| formula | theory | GB segregation energy E$_{seg}$ per defect [eV] | grain-boundary energy γ$_{GB}$ [J m-2] | excess volume [Å] |
|---|---|---|---|---|
| Σ11(113) GB in Rh with interstitial H (site 1) and substitutional Si (compressed site) in a 2× supercell | PET-MAD (a learned potential) | -0.155 | 0.225 | 0.727 |